DFT results

CaPdSn in No. 62, (101)-oriented surface, top layer Ca, then Pd, Ca and Sn; r2SCAN meta-GGA; directionally averaged tensile surface stress: 0.5 N/m
Ho₃Pt in No. 62, (100)-oriented surface, top layer Ho, then Pt; r2SCAN meta-GGA; directionally averaged tensile surface stress: 1.2 N/m
NiTi₄S₈ in No. 12, (201̄)-oriented surface, top layer a half-occupied layer of Ni, then 4 S; r2SCAN meta-GGA; directionally averaged tensile surface stress: -0.7 N/m
TiRu₇O₁₆ in No. 71, (100)-oriented surface, top layer 4 O, then TiRu₇O₈; r2SCAN meta-GGA; directionally averaged tensile surface stress: 1.4 N/m
ScZrIn2 in P4/mmm, (100) surface, ending in half a plane of In over ScZr; r2SCAN meta-GGA; directionally averaged tensile surface stress: 0.7 N/m
ZrTe in No. 187, (112̄0)-oriented surface, top layer a half-occupied layer of ZrTe, then ZrTe; r2SCAN meta-GGA; directionally averaged tensile surface stress: -0.6 N/m
ScHf4N5 in R-3m, (10-110) surface, ending in ScHf4N5 over ScHf4N5; r2SCAN meta-GGA; directionally averaged tensile surface stress: 4.1 N/m
Yb2Pb in P63/mmc, (10-10) surface, ending in YbPb over 2 Yb; r2SCAN meta-GGA; directionally averaged tensile surface stress: 1.3 N/m
Ca₃SeS₂ in No. 164, (101̄2)-oriented surface, top layer Ca₃SeS₂, then Ca₃SeS₂; r2SCAN meta-GGA; directionally averaged tensile surface stress: 1.1 N/m
NdPtGa in Pnma, (001) surface, ending in Nd over Pt; r2SCAN meta-GGA; directionally averaged tensile surface stress: 2.1 N/m
Ti3TaAl2 in P-3m1, (10-10) surface, ending in TiAl over TiTa; r2SCAN meta-GGA; directionally averaged tensile surface stress: 2.2 N/m
AuCd-type NbPt, (100)-oriented surface, top layer NbPt, then NbPt; r2SCAN meta-GGA; directionally averaged tensile surface stress: 2.9 N/m
CdZnTe₂ in No. 122, (102)-oriented surface, top layer Te, then Cd₂Zn₂Te₂; r2SCAN+rVV10; directionally averaged tensile surface stress: 0.3 N/m
LiEuSb in No. 62, (101)-oriented surface, top layer Sb, then 2 Eu; r2SCAN+rVV10; directionally averaged tensile surface stress: 0.3 N/m
SnRuTe in No. 14, (010)-oriented surface, top layer Sn, then Te; r2SCAN meta-GGA; directionally averaged tensile surface stress: 0.3 N/m
TiRhSi in Pnma, (100) surface, ending in Ti over Rh; r2SCAN meta-GGA; directionally averaged tensile surface stress: -0.4 N/m
Cu₂TiTe₃ in No. 12, (010)-oriented surface, top layer Cu₂TiTe₃, then Cu₂TiTe₃; r2SCAN meta-GGA; directionally averaged tensile surface stress: 0.0 N/m
Mg₅Pd₆Si in No. 65, (010)-oriented surface, top layer 2 Mg, then 2 Pd; r2SCAN meta-GGA; directionally averaged tensile surface stress: 1.3 N/m
Ce₂CoSi₃ in No. 191, (101̄0)-oriented surface, top layer a half-occupied layer of Ce, then 2 Si; r2SCAN meta-GGA; directionally averaged tensile surface stress: 0.5 N/m
scheelite-type KTcO₄, (001)-oriented surface, top layer 2 O, then KTc; r2SCAN meta-GGA; directionally averaged tensile surface stress: 0.3 N/m
Mg₂Ni₃Ga in No. 166, (0001)-oriented surface, top layer a half-occupied layer of Ga, then Mg; r2SCAN meta-GGA; directionally averaged tensile surface stress: 2.2 N/m
orthorhombic CaPbO₃, (001)-oriented surface, top layer 2 O, then O; r2SCAN meta-GGA; directionally averaged tensile surface stress: 1.4 N/m
Y₂Ni₂In in No. 127, (100)-oriented surface, top layer Y, then Ni; r2SCAN meta-GGA; directionally averaged tensile surface stress: 0.9 N/m
Ca₃Pt₄Si₄ in No. 71, (010)-oriented surface, top layer Ca₃Pt₄Si₄, then Ca₃Pt₄Si₄; r2SCAN meta-GGA; directionally averaged tensile surface stress: 0.9 N/m
K₂CuNbS₄ in No. 70, (011)-oriented surface, top layer K, then S; r2SCAN+rVV10; directionally averaged tensile surface stress: 0.2 N/m
CrF₅ in No. 57, (100)-oriented surface, top layer F, then F and Cr; r2SCAN+U+rVV10; directionally averaged tensile surface stress: 0.1 N/m
Sc5ZrZn4 in P4/mmm, (110) surface, ending in Sc5ZrZn4 over Sc5ZrZn4; r2SCAN meta-GGA; directionally averaged tensile surface stress: 1.1 N/m
Pd₇P₃ in No. 148, (112̄0)-oriented surface, top layer 2 Pd, then P; r2SCAN meta-GGA; directionally averaged tensile surface stress: 1.7 N/m
SrMg4Ga2 in Cmmm, (010) surface, ending in 2 Mg over Ga; r2SCAN meta-GGA; directionally averaged tensile surface stress: 0.1 N/m
Zn₃MnSe₄ in No. 121, (102)-oriented surface, top layer Zn₃MnSe₄, then Zn₃MnSe₄; r2SCAN meta-GGA; directionally averaged tensile surface stress: 0.2 N/m
LaCuTeS in No. 14, (011)-oriented surface, top layer Te, then La; r2SCAN meta-GGA; directionally averaged tensile surface stress: 0.6 N/m
AlB2-type ZrB2 in P6/mmm, (10-11) surface, ending in B over Zr; r2SCAN meta-GGA; directionally averaged tensile surface stress: 2.8 N/m